Compound & Space group & Case & Theory & Result \\
\hline
Hf2N2Se & P63/mmc & - & r2SCAN & Hill-averaged shear modulus GH 79.54 GPa; E_VRH 207.0 GPa; second-order elastic constant C11 290.1 GPa; second-order elastic constant C12 154.0 GPa; second-order elastic constant C13 99.14 GPa \\
LiMgPtBi & F-43m & lattice parameters set to LiMgPtSb values & MACE-MPA-0 (machine-learned potential) & Hill-averaged shear modulus GH 18.60 GPa; E_VRH 52.53 GPa; second-order elastic constant C11 106.1 GPa; second-order elastic constant C12 96.07 GPa; second-order elastic constant C44 40.99 GPa; Poisson's ratio (Voigt–Reuss–Hill average) 0.412 \\
ordered PbSe0.8Te0.2 & I4/m & - & SOGGA & Hill-averaged shear modulus GH 28.88 GPa; E_VRH 73.26 GPa; second-order elastic constant C11 123.7 GPa; second-order elastic constant C12 26.93 GPa; second-order elastic constant C13 9.69 GPa; second-order elastic constant C33 134.4 GPa \\
Cs2HgF6 & Fm-3m & - & PET-MAD-S 1.6 (machine-learned potential) & Hill-averaged shear modulus GH 10.01 GPa; E_VRH 24.89 GPa; second-order elastic constant C11 27.60 GPa; second-order elastic constant C12 10.38 GPa; second-order elastic constant C44 11.08 GPa; Poisson's ratio (Voigt–Reuss–Hill average) 0.243 \\
CaCoRuGe2 & F222 & F222 configuration & SevenNet-0 (machine-learned potential) & Hill-averaged shear modulus GH 30.73 GPa; E_VRH 82.97 GPa; Γ-point frequency of the computational cell's topmost phonon branch 258.0 1/cm; energy relative to the ordered I-4m2 structure 0.534 meV per atom; Poisson's ratio (Voigt–Reuss–Hill average) 0.350; longitudinal wave velocity of the polycrystalline aggregate 4.521 km s⁻¹ \\
PbTeO3 & P21/c & - & MACE-MPA-0 (machine-learned potential) & Hill-averaged shear modulus GH 12.50 GPa; E_VRH 30.75 GPa; Poisson's ratio (Voigt–Reuss–Hill average) 0.231; longitudinal wave velocity of the polycrystalline aggregate 2.336 km s⁻¹; aggregate shear-wave velocity VS 1.382 km s⁻¹; Debye temperature from elastic constants 169.5 K \\
K2MgZrSe3S & P1 & - & PET-OMat-S (machine-learned potential) & Hill-averaged shear modulus GH 22.89 GPa; E_VRH 57.37 GPa; Γ-point frequency of the computational cell's topmost phonon branch 282.7 1/cm; energy relative to the ordered Pm structure 4.037 meV per atom; Poisson's ratio (Voigt–Reuss–Hill average) 0.253; longitudinal wave velocity of the polycrystalline aggregate 4.330 km s⁻¹ \\
TiTaNb & P3m1 & - & MACE-MPA-0 (machine-learned potential) & Hill-averaged shear modulus GH 29.91 GPa; E_VRH 84.02 GPa; second-order elastic constant C11 189.1 GPa; second-order elastic constant C12 133.6 GPa; second-order elastic constant C13 120.8 GPa; second-order elastic constant C33 191.2 GPa \\
Ga2SbBi & P-4m2 & - & LDA & Hill-averaged shear modulus GH 26.40 GPa; E_VRH 67.23 GPa; second-order elastic constant C11 88.63 GPa; second-order elastic constant C12 22.60 GPa; second-order elastic constant C13 36.89 GPa; second-order elastic constant C33 74.60 GPa \\
LiLuS2 & R-3m & - & PET-OMat-S (machine-learned potential) & Hill-averaged shear modulus GH 31.34 GPa; E_VRH 78.13 GPa; second-order elastic constant C11 121.9 GPa; second-order elastic constant C12 32.00 GPa; second-order elastic constant C13 21.59 GPa; second-order elastic constant C33 80.15 GPa \\
Mg2ZrMnN4 & P2/m & - & SevenNet-0 (machine-learned potential) & Hill-averaged shear modulus GH 83.44 GPa; E_VRH 217.0 GPa; Poisson's ratio (Voigt–Reuss–Hill average) 0.301; longitudinal wave velocity of the polycrystalline aggregate 7.711 km s⁻¹; aggregate shear-wave velocity VS 4.117 km s⁻¹; Debye temperature from elastic constants 623.8 K \\
Ba2TiNbO6 & P4/mmm & - & SevenNet-l3i5 (machine-learned potential) & Hill-averaged shear modulus GH 83.06 GPa; E_VRH 211.6 GPa; second-order elastic constant C11 263.2 GPa; second-order elastic constant C12 98.24 GPa; second-order elastic constant C13 100.5 GPa; second-order elastic constant C33 277.7 GPa \\
HgSnSTe & P2/m & - & PET-OMAD-S (machine-learned potential) & Hill-averaged shear modulus GH 21.92 GPa; E_VRH 57.93 GPa; Poisson's ratio (Voigt–Reuss–Hill average) 0.321; longitudinal wave velocity of the polycrystalline aggregate 3.239 km s⁻¹; aggregate shear-wave velocity VS 1.663 km s⁻¹; Debye temperature from elastic constants 189.4 K \\
SrMgAg2Au3 & C2 & lattice parameters set to CaMgAg2Au3 values & MACE-MPA-0 (machine-learned potential) & Hill-averaged shear modulus GH 28.57 GPa; E_VRH 77.09 GPa; Poisson's ratio (Voigt–Reuss–Hill average) 0.349; longitudinal wave velocity of the polycrystalline aggregate 3.378 km s⁻¹; aggregate shear-wave velocity VS 1.626 km s⁻¹; Debye temperature from elastic constants 200.0 K \\
Mg5Cu3 & Cmmm & - & MACE-MPA-0 (machine-learned potential) & Hill-averaged shear modulus GH 24.22 GPa; E_VRH 63.15 GPa; Poisson's ratio (Voigt–Reuss–Hill average) 0.304; longitudinal wave velocity of the polycrystalline aggregate 4.772 km s⁻¹; aggregate shear-wave velocity VS 2.534 km s⁻¹; Debye temperature from elastic constants 326.7 K \\
Ru4LiGaGe2 & P4/mmm & - & PET-OMat-S (machine-learned potential) & Hill-averaged shear modulus GH 85.61 GPa; E_VRH 222.8 GPa; second-order elastic constant C11 309.8 GPa; second-order elastic constant C12 116.5 GPa; second-order elastic constant C13 135.4 GPa; second-order elastic constant C33 286.8 GPa \\